[transition-state theory with Eckart tunneling on PBE0-D3(BJ)//ωB97X-D3(BJ)] gas-phase conversion of WH2(CH3)4 to WH3(CH3)3 via protonolysis by H2 with release of CH4 (remark: the same calculation in ωB97M-V missed its lab check on rates): log10(k∞/cm³ molecule⁻¹ s⁻¹) at 100 °C = -19.2, log10(k∞/cm³ molecule⁻¹ s⁻¹) at 200 °C = -17.9, log10(k∞/cm³ molecule⁻¹ s⁻¹) at 300 °C = -16.9, log10(k∞/cm³ molecule⁻¹ s⁻¹) at 400 °C = -16.3
[r2SCAN meta-GGA] amorphous Ga-Zn mixed oxide with a molar Ga-to-Zn ratio of 1:2, Zn atom (bonded to 4 O; 3.35 Å from the defect) at an O vacancy holding one H (charge -1; as H on metal; the missing O was bonded to 1 Ga and 2 Zn; nearest metals Zn at 1.4 Å, Ga at 1.6 Å, Zn at 2.3 Å, Zn at 3.2 Å and Zn at 3.3 Å) (remark: not checked against measurements; a learned potential made the glass; metals trap two of the electrons, and in HSE06 such forms are almost never as stable as charge +1; without the cell's charged background, about 0.2 eV higher per unit of positive charge; with the core hole its sign may differ): initial-state contribution to the Zn 1s binding energy shift from the average over Zn atoms in the defect-free film = 0.37 eV, initial-state Zn 1s core-level binding energy shift relative to the same atom in the defect-free structure = 0.02 eV
[r2SCAN with HSE06 band edges + a polaron self-interaction correction] zincblende zinc sulfide, Cu dopant on a Zn site (Cu_Zn), growth conditions chosen to minimise the dopant's formation energy, chemical potentials of -0.57 eV (Cu) and -1.97 eV (Zn) referenced to the elements (remark: not checked against measurements): formation energy (charge 0, Fermi level at VBM) = 0.27 eV
[PBE0-D3(BJ)/SMD//B3LYP-D4] reaction in water of the HF2⁻ anion with the silicon nitride model compound Si(NH2)2(OH)-NHSiH3 to break the Si–N bond, with 6 extra explicit water molecules and 1 M etchant, via an associative route (remark: this method missed its lab check): Gibbs free energy of association of the separated reactants into the reactant complex at 25 °C = -2.9 kJ/mol, G(TS1) − G(separated reactants) for Si–F formation at 25 °C = 20.7 kJ/mol, relative Gibbs energy of intermediate 1 (adduct, 25 °C, separated reactants = 0) = -31.6 kJ/mol, G_rel of the 2nd TS (3 H transfers, T = 25 °C, zero at isolated reactants) = 26.8 kJ/mol, Gibbs free energy change from the separated reactants to the second intermediate, an adduct, at 25 °C = 14.9 kJ/mol, free energy at 25 °C of the third activated complex (cleavage of the Si-N bond) with the separated reactants taken as zero = 21.2 kJ/mol
[r2SCAN+rVV10] 4-cation-layer rutile (P42/mnm) SnO2(110) slab in vacuum, 2×1 in-plane cell, uptake of 2 HF per face per 43 Å² (remark: not checked against measurements): mean nearest-neighbor cation–anion distance in cation layer 1 from the surface (two-face average) = 2.060 Å, mean nearest-neighbor cation–anion distance in cation layer 2 from the surface (two-face average) = 2.062 Å
[DFT (PBEsol)] one C atom adsorbed on a monolayer of h-BN (remark: the same calculation in r2SCAN+rVV10 missed its lab check on barriers; the adatom is metastable, as it's lower once it enters or rearranges the surface; assumes that the spin changes freely along the path): activation energy for adatom hopping along the easiest direction = 0.440 eV
[r2SCAN ΔSCF on r2SCAN+rVV10 geometries] hydroxylated m-ZrO2(-111) at a bridging OH coverage of 4.5 nm⁻², surface Zr atom (bonded to 6 O, and to N of the adsorbate; 1.4 Å below the adsorbate-free surface's top heavy atom) beside intact adsorbed Zr(NMe2)4, coverage = 0.75/nm2 (remark: its lab check passed, but had no case like this; its calibration, in a metal, may not carry over; a bond of the surface opens; less sure for a transition metal in a compound): EB(Zr 3d5/2) (adsorbate-free surface E_vac = 0, calibrated to one experimental line) = 186.01 eV
[DD-PBE0 on HSE06 geometries] sinoite (disilicon dinitride oxide), B–N defect pair (B_Si–N_O), charge -1, spin 1/2, about C1 symmetry, nucleus: Si with 1 O at 1.63 Å and 3 N at 1.70 to 1.75 Å, 3.93 Å from the atom with the most spin (remark: the isotropic part lacks core polarization): ²⁹Si isotropic hf coupling (Axx + Ayy + Azz)/3 = -7.23 MHz, ²⁹Si anisotropic HFCC A_aniso (A∥ = A_iso + 2A_aniso) = -0.87 MHz
[r2SCAN meta-GGA] cadmium selenide in P63mc, No. 186, wurtzite phase, under pure shear stress on the (10-10) plane in the [-12-10] direction: length of the most stretched Cd–Se bond at 17.5% shear strain = 2.685 Å, length of the most stretched Cd–Se bond at 21% shear strain = 2.698 Å, length of the most stretched Cd–Se bond at 24.5% shear strain = 2.712 Å, length of the most stretched Cd–Se bond at 28% shear strain = 2.725 Å, length of the most stretched Cd–Se bond at 31.5% shear strain = 2.738 Å, length of the most stretched Cd–Se bond at 35% shear strain = 2.748 Å
[G0W0@ωB97X-D3(BJ)//ωB97X-D3(BJ)] gaseous TiCl3(NHtBu), name: (tert-butylamido)trichlorotitanium (remark: not checked against measurements): IE of occupied level 7, numbered from the top with degenerate levels merged = 12.8 eV, IE of occupied level 8, numbered from the top with degenerate levels merged = 13.1 eV, IE of occupied level 9, numbered from the top with degenerate levels merged = 13.4 eV, IE of occupied level 10, numbered from the top with degenerate levels merged = 13.5 eV, IE of occupied level 11, numbered from the top with degenerate levels merged = 14.0 eV, IE of occupied level 12, numbered from the top with degenerate levels merged = 14.5 eV
[LDA on r2SCAN+rVV10 geometries] unsupported orthorhombic GeO2(100) film (α-PbO2 type, Pbcn, 6 cation layers), top and bottom surfaces each with 3 H2O added per 25 Å², Miller indices of the 4.3 × 5.3 × 4.8 Å cell (remark: not checked against measurements; some molecules are loosely bound and turn easily; sensitive to the arrangement of H): magnitude of the vacuum potential step across the slab = 0.09 eV
[rev-vdW-DF2 on r2SCAN+rVV10 geometries] one P atom interacting with a free-standing 1H-WS2 monolayer containing one V_S on its top face, landing position, incidence from above: total magnetization = 1 Bohr magnetons
[harmonic transition-state theory on optB88-vdW//rev-vdW-DF2] reaction Co(iPr-amd)2* → Co(iPr-amd)* + iPr-amd* on Si-terminated CoSi2(111) precovered with 6.1 Co per nm², 1.49 nm² cell, iPr-amd: N,N'-diisopropylacetamidinate (remark: the same calculation in rev-vdW-DF2 missed its lab check on clean surfaces' barriers; DFT didn't follow the whole path; may be too fast, as any rise to the separated fragments isn't counted): log₁₀ of the surface reaction probability per collision from the gas phase at 300 °C = 0.0
[RPBE] diffusion of the pair of substitutional Ta and a vacancy on Ni sites along the Σ3 (111)[1-10] symmetric tilt grain boundary in CsCl-type NiAl (remark: not checked against measurements; the defect's lowest form includes an antisite, and might come apart; a lower path may exist): migration energy barrier in the [1-10] direction = 2.64 eV, migration energy barrier in the [11-2] direction = 2.64 eV, lowest activation energy for migration along the boundary minus that in the bulk = 0.27 eV, migration barrier in the easiest direction minus the bulk's, plus the segregation energy = -1.06 eV
[PBEsol on HSE06 geometries] wurtzite aluminum nitride in P63mc, No. 186, Ge–vacancy defect pair (Ge_Al–V_N), charge -1, spin 1/2, about Cs symmetry, nucleus: Al with 4 N at 1.89 to 1.90 Å, 3.27 Å from the atom with the most spin, mean of 2 alike (remark: this charge is never the stable one; the isotropic part lacks core polarization): isotropic ²⁷Al HFCC = 19.0 MHz, axial part b of the aluminum-27 hyperfine interaction (A∥ = A_iso + 2b) = 1.18 MHz
[r2SCAN+rVV10] low-cristobalite SiO2(101) (single-silanol coverage: 4.9 nm⁻²), band of the torsion of OH bonded to Si (the lower in wavenumber of 2 such; one mode per cell) at the reacting site after the step O-SiMe3* + SiH2(NEt2)2 → O-SiH2(NEt2)* + SiMe3(NEt2) (earlier: SiMe3(NMe2) binds at O-H and loses NMe2 as HNMe2), supercell cross-section 1.6 nm² (remark: the product may have lower forms): assigned motion's contribution to the vibrational band = 51 %
[PBEsol ΔSCF on r2SCAN+rVV10 geometries] hydroxyl-covered anatase TiO2(001) with a terminal OH density of 4.7 × 10¹⁴ cm⁻², C atom (bonded to 3 H and Al; one of 3 alike) of intact adsorbed AlMe3, coverage = 0.78/nm2 (remark: its lab check passed, but had no case like this; the real surface's full reconstruction is left out; at best metastable, as a reacted form is lower): EB(C 1s) (adsorbate-free surface E_vac = 0, calibrated to one experimental line) = 288.14 eV
[DFT-LDA] orthorhombic antipolar Hf0.5Zr0.5O2 (space group No. 61, Pbca) containing barium on 3.12% of its cation sites and charge-balancing oxygen vacancies on 1.56% of its O sites, film constrained in plane to the (001) net of the polar phase, biaxially strained by -2%, own lowest-energy orientation, alloy modeled by one Zr16Hf15BaO63 SQS (remark: not checked against measurements): smallest of the three pseudocubic lattice parameters = 4.899 Å, intermediate pseudo-cubic cell parameter = 5.113 Å, maximum pseudocubic lattice parameter = 5.223 Å
[ωB97M-V//ωB97X-D3(BJ)] gas-phase dissociation S(NEt2)2⁻ (in loosely held pieces) → S(NEt2)⁻ + NEt2 (remark: not checked against measurements; the ion is at best metastable): 0 K dissociation energy = 0.40 eV
[r2SCAN ΔSCF] wurtzite gallium nitride in P63mc, No. 186, Mg–F defect pair (Mg_Ga–F_i), charge 0, atom: N with 1 F at 1.51 Å and 3 Ga at 1.96 to 2.01 Å, 1.5 Å from the defect (remark: such values missed their lab check): initial-state N 1s binding-energy shift with respect to the pristine crystal = 2.27 eV
[harmonic transition-state theory on RPBE//rev-vdW-DF2] the reaction RuO4* → RuO3* + O* on Ru/Si-terminated CsCl-type RuSi(110) precovered with 12.3 O per nm², 0.97 nm² cell (remark: the layer has a lower arrangement that the search missed; the barrier may be too high, as the path starts above the reactants' lowest state; the surface itself rearranges; the layer rearranges into a higher form than its reference, and a lower one may exist; the search may have missed a lower arrangement of the layer; may include a further rebuilding of the surface; any barrier to entering the layer is left out; an earlier saddle may be higher; may be too fast, as any rise to the separated fragments isn't counted): log10 of the probability of reaction per impinging gas molecule at 300 °C, provided the layer does not block it = 0.0
[LAK ΔSCF on r2SCAN geometries] amorphous In-Ga oxide (In:Ga = 1:1), metal atom (of those within 4 Å) whose 1s level changes most at an O vacancy (charge +2) (remark: not checked against measurements; a learned potential made the glass; without the cell's charged background, about 0.2 eV higher per unit of positive charge; some sites include a lasting rearrangement of the glass): mean shift in Ga 2p core-electron binding energy (ΔCEBE) across 11 sites where the atom is gallium, measured from that element's average in the defect-free film = 0.11 eV, Ga 2p XPS binding-energy shift from the element's average in the defect-free film (lowest of 11 sites occupied by Ga) = -0.70 eV, Ga 2p core-level binding energy shift relative to the Ga average in the defect-free film (maximum over 11 sites where the atom is Ga) = 0.71 eV, Ga 2p XPS binding-energy shift from the element's average in the defect-free film (mean over the 5 sites 4-fold coordinated by O) = 0.41 eV, Ga 2p XPS binding-energy shift from the element's average in the defect-free film (mean over the 6 sites 5-fold coordinated by O) = -0.14 eV
[LAK on r2SCAN geometries] a-InGaZnO (In:Ga:Zn = 1:2:1), O atom (bonded to 1 In and 2 Ga; 3.16 Å from the defect) at interstitial H (charge -1; as a hydroxyl; nearest metals Zn at 2.5 Å, Zn at 2.5 Å, Ga at 2.6 Å, Ga at 2.6 Å and Ga at 2.9 Å) (remark: such values missed their lab check; a learned potential made the glass; metals trap two of the electrons, and in HSE06 such forms are almost never as stable as charge +1; includes a lasting rearrangement of the glass): C_Q(¹⁷O) = 5.93 MHz
[rev-vdW-DF2] TiCl4 adsorbed on Al-terminated γ-TiAl(110) precovered with 6.6 C2H5 per nm², cell cross-section 1.37 nm^2 (remark: the surface itself rearranges; the program warned about an electronic state; an adsorbed state may be short-lived; may include a further rebuilding of the surface): maximum Ti-Cl bond length within the adsorbate = 2.21 Å
[r2SCAN molecular dynamics] (100) face of Si0.5Ge0.5 with a dimer reconstruction of 2×1 periodicity and one chemisorbed chlorine per dimer atom, one impact of a neutral 25 eV Xe atom, incident along the surface normal, aim point 0.1 Å from the topmost Si, trajectory 0.64 Å from Cl (1.9 Å above the top) and 0.10 Å from a top Si, T = 0 K (remark: not checked against measurements; one trajectory, not a mean): number of ruptured slab bonds left unhealed between the remaining atoms after relaxation = 6, count of newly formed bonds among the remaining slab atoms after relaxation = 6
[HSE06 hybrid DFT] N replacing O near the interface of an amorphous SiO2 layer on amorphous InGaZnO4, 6.3 Å from interface 2 on the amorphous InGaZnO4 side (remark: one site in one model; the glass itself may hold the carrier; includes a wider rearrangement of the stack; an unsure charge correction; this method missed its lab check): (+3/+2) charge transition level above the VBM of amorphous InGaZnO4 = 2.28 eV
[PBE0-D3(BJ) on r2SCAN+rVV10 geometries] non-crystalline MgSiO3, one N2 molecule, lowest-energy interstitial site of one cell, centre 2.6 Å from the nearest pristine host atom, shortest contact with the host N···Mg 2.19 Å (remark: not checked against measurements; a learned potential made the glass; bonds of the glass change): E_sol (vs. free gas, < 0 if bound) = 0.31 eV
[RPBE] bcc iron, substitutional Hf dopant (Hf_Fe) (remark: this method missed its lab check): diagonal component of the isotropic elastic dipole tensor, P11 = P22 = P33 (positive for lattice expansion) = 11.3 eV
[transition-state theory on r2SCAN+rVV10] a single Rh adatom at a close-packed step of Pt(100) (remark: this method missed its lab check on barriers; functionals disagree on its spin): Γ_edge per path for hops along the step foot at 25 °C = 1.2 s⁻¹, Γ_edge per path for hops along the step foot at 100 °C = 390 s⁻¹, Γ_edge per path for hops along the step foot at 250 °C = 290000 s⁻¹, Γ_edge per path for hops along the step foot at 400 °C = 1.2e+07 s⁻¹
[HSE06 ΔSCF] Al2SiO5 on GaN(0001), N atom (bonded to 3 Ga at 1.85 to 1.86 Å; 0.0 Å from the defect's centre; 1.1 Å into the GaN from the interface at the N face (000-1) of GaN) at an N dangling bond (backed by three Ga) (charge -1; 1.1 Å into the GaN from the interface at the N face (000-1) of GaN) in a stack (remark: atoms' shifts narrowly missed their lab check; one small model of the interface): N 1s core-level shift relative to the mean binding energy inside defect-free GaN = -1.73 eV
[r2SCAN meta-GGA] aluminum in Fm-3m, No. 225, diffusion of interstitial Br, at the energy maximum along the 3D migration pathway, Br 8-fold coordinated by Al, host Al pushed off regular sites: minimum Br-Al distance = 2.33 Å, Br offset from the closest perfect-lattice Al position (a vacancy) = 1.36 Å, jump length λ of the bromine atom = 1.99 Å
[PBE0-D3(BJ)/SMD//B3LYP-D4] the aqueous cleavage of the Si-Si bond of Si(OH)3-SiH2F (a cluster model of silicon) by water, 3 further explicit waters, in pure water, associative path (remark: this method missed its lab check; the change with temperature is unreliable): per-bond log10 TST rate (rate in s⁻¹) in water alone at T = 80 °C = -3.0, per-bond log10 TST rate (rate in s⁻¹) in water alone at T = 160 °C = -1.9